First-principles data

HSE06 ΔSCF on r²SCAN geometries predicts that a Zn atom (neighbours O at 1.99, 2.01, 2.08, 2.11 and 2.20 Å; nearest metal Zn at 2.86 Å) in In-Ga-Zn oxide (amorphous, 5:1:3 metal atomic ratio) (defect-free, quenched sample 5) (remark: not checked against measurements; a learned potential made the glass) has a core-level Zn 2p binding-energy shift (relative to its element's mean in the defect-free film) of -0.15 eV.
r²SCAN gives an O atom (bonded to 3 In; 3.35 Å from the defect) at an O vacancy holding two H (charge +2; as one H on metal and a hydroxyl; the missing O was bonded to 3 In and 1 Zn; nearest metals In at 2.1 Å, In at 2.2 Å, Zn at 2.7 Å, In at 2.7 Å and Zn at 2.9 Å) in In-Ga-Zn oxide (amorphous, 3:1:1 metal atomic ratio) (remark: not checked against measurements; a learned potential made the glass; without the cell's charged background, about 0.2 eV higher per unit of positive charge; with the core hole its sign may differ) an initial-state O 1s binding-energy shift (relative to its element's mean in the defect-free film) of -0.05 eV and an initial-state O 1s binding-energy shift (relative to the same atom without the defect) of 0.14 eV.
rev-vdW-DF2 gives the band of the rock of CH3 bonded to C (mixed with the C-C stretch of CH3 bonded to C; symmetric N-C stretch of CH2 bonded to C and N; the 3rd highest in wavenumber of 7 such; one mode per cell) at the reacting site after the step O-H* + Hf(NEt2)4 → O-Hf(NEt2)3* + HNEt2 on hydroxylated (101) face of α-cristobalite SiO2 with 4.9 OH nm⁻² present as single silanols (1.6 nm² cell) (remark: such values missed their lab check in r2SCAN+rVV10; the product may have lower forms) a harmonic wavenumber of 867 cm-1.
HSE06 (partly with r²SCAN force constants) + T-matrix gives Co incorporated on the Zn sublattice (Co(Zn)) in indium gallium zinc oxide in R3m, rhombohedral (ordered model, charge +1, 4 unpaired electrons) (remark: not checked against measurements; the defect's scattering is probably a little low; a charged defect's resonance can depend on the cell's size; leaves out scattering by the defect's spin or reorientation; the change in the bonds probably reaches beyond the atoms calculated; the real, disordered material conducts heat much less well) a lowest resonant phonon-scattering frequency (sharp or broad, from the scattering phase shifts) of 2.5 THz.
HSE gives Si incorporated on the B sublattice (Si(B)) in h-boron nitride (at the measured lattice, charge 0, spin 1/2, about C3v symmetry, nucleus: B with 3 N at 1.45 Å, 4.05 Å from the atom with the most spin, mean of 3 alike) (remark: in a test radical the isotropic part was over 25% off the all-electron value) a principal ¹¹B hyperfine value (smallest in size) of -0.53 MHz, a principal ¹¹B hyperfine value (middle in size) of -0.59 MHz, a principal ¹¹B hyperfine value (largest in size) of 0.82 MHz and a core-polarization part of the isotropic ¹¹B hyperfine coupling of 0.05 MHz.
PW6B95-D3(BJ)//ωB97X-D3(BJ) gives the gas-phase protolysis RhCl(CO)2 + HBr → RhBr(CO)2 + HCl (remark: the same calculation in ωB97M-V missed its lab check on transition metals' reaction enthalpies) a reaction enthalpy at 298 K of -18.8 kJ/mol.
rev-vdW-DF2 predicts that the formation of OH* and H* from H2O* on the Ru(10-15) slab with EtCp preadsorbed at a surface density of 1.8 nm⁻² (1.69 nm² cell) (remark: this method missed its lab check on clean surfaces' barriers) has an activation barrier from the adsorbed reactant of 0.60 eV and a reverse activation barrier from the separately adsorbed products of 1.50 eV.
r²SCAN with HSE06 band edges predicts that Co incorporated on the Zr sublattice (Co(Zr)) in PZO in Pbam, orthorhombic (remark: this method missed its lab check on levels) has a zero phonon line (electron capture at charge -1) of 2.24 eV, a relaxation energy (electron capture at charge -1) of 1.06 eV, a mean phonon energy (electron capture at charge -1) of 58 meV, a lower bound on the Huang Rhys factor (electron capture at charge -1) of 18.2, a classical barrier to nonradiative capture (electron capture at charge -1) of 0.33 eV and an emission width at 300 K (electron capture at charge -1) of 0.65 eV.
r²SCAN gives Ti diffusion via vacancies in niobium disilicide in P6222, hexagonal (on Nb's site, paired with a vacancy of Nb) a Bader charge of Ti (in the lowest state) of 1.29 e, a magnetic moment of Ti (in the lowest state) of 0 μB, a relaxation volume (in the lowest state) of -5.9 Å³, a shortest Ti-Si distance (in the lowest state) of 2.59 Å and a shortest Ti-Nb distance (in the lowest state) of 3.22 Å.
rev-vdW-DF2 predicts that CH2C(CH2)NH2 on the Al-terminated (100) surface of NiAl has a net Bader charge on the adsorbate of -0.82 e, a work function change on adsorption (one adsorbate per 1.0 nm²) of -0.66 eV and a highest harmonic wavenumber of the adsorbate of 3504 cm-1.
transition-state theory on r²SCAN+rVV10 gives the etch step (*Ge)2(*SiH)Ge• + NF3(g) → (*Ge)2(*SiH)GeF + NF2(g) (the dangling bond taking F from NF3) on (2×1) Si0.5Ge0.5(100) with one hydrogen atom chemisorbed on each atom of the surface dimers (1.22 nm² cell) (remark: this method missed its lab check on barriers; one random arrangement of the alloy; semilocal DFT tends to lower or remove radicals' barriers) a log10 of the rate of crossing the barrier in s⁻¹ (from the gas at 1 Torr, per free site, 25 °C) of 2.7, a log10 of the rate of crossing the barrier in s⁻¹ (from the gas at 1 Torr, per free site, 250 °C) of 3.0, a log10 of the rate of crossing the barrier in s⁻¹ (from the gas at 1 Torr, per free site, 600 °C) of 3.3, a log10 of the rate constant of crossing the barrier in s⁻¹ (from the adsorbed state, 25 °C) of 10.7 and a log10 of the rate constant of crossing the barrier in s⁻¹ (from the adsorbed state, 250 °C) of 11.7.
r²SCAN gives an O atom (neighbours Zn at 1.99 Å (which has 4 O), In at 2.13 Å (5 O), In at 2.14 Å (5 O), In at 2.15 Å (5 O); 2.81 Å from the defect) at an O vacancy (charge +2; the missing O was bonded to 3 In and 1 Zn; nearest metals In at 2.0 Å, Zn at 2.2 Å, In at 2.4 Å, In at 2.5 Å and In at 3.5 Å) in amorphous In-Zn oxide (In:Zn = 1:1) (remark: such values missed their lab check; a learned potential made the glass) a quadrupole coupling C_Q of ¹⁷O of 1.44 MHz and a field-gradient asymmetry η of 0.61.
r²SCAN+rVV10 predicts that one Ar atom in Y2O3 with an amorphous structure (at one cell's lowest site, centred 2.04 Å from the nearest atom of the undisturbed glass, closest contact Ar to O 2.91 Å) (remark: not checked against measurements; a learned potential made the glass; bonds of the glass change) has a solution energy (from the free gas, negative if bound) of 0.38 eV and a zero-point correction to the solution energy of 0.03 eV.
r²SCAN on HSE06 geometries gives F on C's site next to Mg on Si's site in 4H-SiC in P63mc (4H polytype, charge 0, spin 1/2, on the hexagonal site of C and the quasi-cubic site of Si, about C1 symmetry, nucleus: C with 4 Si at 1.85 to 1.90 Å, 1.85 Å from the atom with the most spin) (remark: this charge is never the stable one) a net spin on the atom (in its Voronoi cell) of 0.048 electrons.
r²SCAN+rVV10 gives the band of the Si-H stretch of SiH bonded to three Si (2 modes per cell) beside the reacting site before the step Ge2H6(g) → GeH3* + GeH3* (at two bonded surface atoms (bare Si and bare Ge)) on otherwise H-covered Si(110) (1.3 nm² cell) (remark: not checked against measurements) an infrared intensity (per cell, field normal to the surface) of 21 km/mol.
ωB97M-V/SMD//B3LYP-D4 with no outer waters gives aqueous [Ba(C5H7O2)(OH)(H2O)7] (distorted bicapped square antiprismatic, singlet, ligand bound by 2 carbonyl O; ligand, in any protonation state: acetylacetonate) an intrinsic atomic orbital charge on Ba of 1.82 e, an intrinsic atomic orbital charge on the acetylacetonate ligand of -0.84 e, a mean intrinsic atomic orbital charge per water ligand of -0.06 e, an intrinsic atomic orbital charge on the hydroxide ligand of -0.58 e and an intrinsic atomic orbital charge on the most positive H of 0.420 e.
HSE predicts that Ca on Al's site next to S on N's site in wurtzite AlN in P63mc (charge +1, spin 1/2, about Cs symmetry, nucleus: N with 3 Al at 1.83 to 1.85 Å and 1 Ca at 2.16 Å, 3.78 Å from the atom with the most spin, mean of 2 alike) has a principal ¹⁴N hyperfine value (smallest in size) of -0.37 MHz, a principal ¹⁴N hyperfine value (middle in size) of -0.54 MHz, a principal ¹⁴N hyperfine value (largest in size) of 3.01 MHz and a core-polarization part of the isotropic ¹⁴N hyperfine coupling of -1.15 MHz.
BEEF-vdW on rev-vdW-DF2 geometries predicts that an ordered monolayer of the thiol C6HF5S (R-SH → RS* + ½ H2, R = pentafluorophenyl) on bare Al(111) (remark: not checked against measurements; a thicker slab binds a little more weakly; a small difference, which magnifies errors) has a reaction energy per added molecule (on going from 2.90 to 3.63 per nm², negative if favourable) of -1.0 eV and a reaction energy per added molecule (on going from 3.63 to 4.15 per nm², negative if favourable) of -0.3 eV.
HSE gives a non-defective Si-O bond near the SiO2-on-Si0.75Ge0.25(001) interface (Si0.75Ge0.25 strained to Si) (0.8 Å into the amorphous SiO2 from interface 1, total charge 0, reaction: among the atoms of Si-O + HCl, a step that breaks Cl-H and forms Si-Cl and O-H) (remark: one path at one site in one model; a more direct path may be much lower; not checked against measurements) an energy of the transition state relative to the neutral site alone and HCl in the gas of 2.10 eV.
r²SCAN+rVV10 with HSE06 band edges + a hydrogenic model with r²SCAN's band mass gives Sc on Ge's site in Ge4SeS3 in P-1 (an ordered alloy, on the 2i site with 3 S neighbours at a mean 2.44 Å) (remark: less sure for a partly filled d or f shell; this method missed its lab check) a transition level above valence band (+1/0) of 1.59 eV and a transition level below conduction band (+1/0) of 0.03 eV.
PBEsol ΔSCF on r²SCAN+rVV10 geometries predicts that a surface Al atom (bonded to 4 O; 2.4 Å below the adsorbate-free surface's top heavy atom) beside intact adsorbed ZnEt2 on bare a-Al2O3 surface (coverage 0.90 per nm²) (remark: its lab check passed, but had no case like this; one small patch, and a learned potential made the glass; its calibration, in a metal, may not carry over; at best metastable, as a reacted form is lower; a bond of the surface opens) has a core-level Al 2p3/2 binding energy (from the vacuum level of the adsorbate-free surface, calibrated to one measured line) of 79.91 eV.
r²SCAN molecular dynamics predicts that the recoil ejection of Ga from the surface of bare GaP(110) surface (kick along the outward normal to the Ga atom, which has 3 Ga-P bonds to the surface and lies 0.60 Å below the highest atom, 1.25 nm² cell at 0 K, one trajectory after a recoil of 7.103 eV) has a gain in potential energy (at 109.97 fs) of 4.89 eV, a gain in potential energy (at 134.38 fs) of 5.31 eV and a gain in potential energy (at 159.42 fs) of 5.61 eV.
optB88-vdW on rev-vdW-DF2 geometries gives an ordered monolayer of the thiol C18H38S (R-SH → RS* + ½ H2, R = octadecyl) on bare β-Mo2N(001) (5.54 molecules per nm², 1 per cell) (remark: not checked against measurements; r2SCAN+rVV10's magnetism here may be an artefact; noisy by about 0.05 eV) a work function of the uncoated surface of 4.15 eV.
r²SCAN predicts that a Ga atom (bonded to 5 O at 1.89 to 2.05 Å) in a-In-Ga-O (cation ratio In:Ga = 1:2) (defect-free, quenched sample 5) (remark: such values missed their lab check; a learned potential made the glass; the sign means little, as η is near 1) has a quadrupole coupling C_Q of ⁷¹Ga of -18.8 MHz and a field-gradient asymmetry η of 0.99.
HSE predicts that an O atom (bonded to 1 Ge at 1.75 Å and 1 Hf at 2.10 Å with an angle of 155°; 3.2 Å from the defect's centre; 0.6 Å into the amorphous HfO2 from the interface) at a Ge dangling bond (backed by three Ge) with added F (charge 0; 0.1 Å into the amorphous HfO2 from the interface) in a stack of HfO2 layer on the (001) surface of germanium (remark: one small model of the interface; includes a wider rearrangement of the stack; atoms move off their sites) has an intrinsic-atomic-orbital (IAO) charge of O (ground state) of -0.82 e.
r²SCAN+rVV10//rev-vdW-DF2 predicts that NH3 adsorbed on Ir(111) already carrying 9.7 O adatoms per square nanometre (1.03 nm² cell) (remark: the same calculation in rev-vdW-DF2 missed its lab check on clean surfaces; the layer rearranges into a higher form than its reference, and a lower one may exist; the search may have missed a lower arrangement of the layer) has an adsorption energy (negative if bound) of -1.41 eV and a change in adsorption energy from the clean surface (positive if weaker) of 0.06 eV.
r²SCAN+rVV10 gives a polar o-phase (Pca21) Hf0.5Zr0.5O2 (111) layer between two grounded Ir (111) contacts (6 cation planes thick, ordered alloy, fcc Ir strained to fit the film, abrupt single-domain model, polarization counted from cubic fluorite, with 1/2 H added for each outermost cation at its top interface, polarized toward the top interface, at the interface that the polarization points toward) (remark: not checked against measurements) a distance from the film's outermost cations to the electrode's first plane of 2.89 Å, a buckling of the electrode's first plane of 0.17 Å, a Bader charge of the nearer half of the electrode of -0.14 e/nm², a mean Bader charge of the film's outermost H of -0.30 e, a mean Bader charge of the film's outermost O of -1.24 e and a greatest height of the film's H beyond its outermost cations of 1.35 Å.
HSE06//r²SCAN+rVV10 predicts that the removal of one surface atom as CF2(g) on diamond(100)-(2×1), with one H on each dimer atom, after replacing 15.8 H per nm² by F (1.01 nm² cell) (remark: not checked against measurements; an upper bound; its electronic state is in doubt) has a removal energy (at the easiest site found, with any ligands taken from the surface) of 8.45 eV.
r²SCAN predicts that a Ga atom (bonded to 4 O; 3.17 Å from the defect) at interstitial H (charge +1; as a hydroxyl; nearest metals Zn at 2.4 Å, Ga at 2.5 Å, Ga at 2.5 Å, In at 2.7 Å and In at 2.8 Å) in In-Ga-Zn oxide (amorphous, 1:4:1 metal atomic ratio) (remark: such values missed their lab check; a learned potential made the glass) has a quadrupole coupling C_Q of ⁷¹Ga of 10.8 MHz and a field-gradient asymmetry η of 0.77.
G0W0@ωB97X-D3(BJ)//ωB97X-D3(BJ) predicts that gaseous TiCl3(NH3) (name: amminetrichlorotitanium) (remark: not checked against measurements) has a binding energy of occupied level 13 (counted from the highest, with levels of like energy grouped) of 24.3 eV and a binding energy of occupied level 14 (counted from the highest, with levels of like energy grouped) of 30.2 eV.
r²SCAN predicts that the O vacancy (V(O)) in zirconium silicate in I41/amd, tetragonal (net spin 1 μB at charge -1 and 0 μB at charge -2, in a metastable form at charge -1) (remark: the spin is unsure; a lower electronic state was found) has a mass-weighted displacement ΔQ between the charge states (-1/-2) of 2.54 amu^½ Å and a largest displacement of an atom between the charge states (-1/-2) of 0.24 Å.
r²SCAN gives an O atom (bonded to 3 In and 1 Ga; 3.16 Å from the defect) at interstitial H (charge +1; as a hydroxyl; nearest metals Zn at 2.3 Å, In at 2.4 Å, Ga at 2.6 Å, In at 2.6 Å and Ga at 2.8 Å) in amorphous In-Ga-Zn oxide (In:Ga:Zn = 1:2:1) (remark: not checked against measurements; a learned potential made the glass; without the cell's charged background, about 0.2 eV higher per unit of positive charge; with the core hole its sign may differ) an initial-state O 1s binding-energy shift (relative to its element's mean in the defect-free film) of 0.03 eV and an initial-state O 1s binding-energy shift (relative to the same atom without the defect) of 0.30 eV.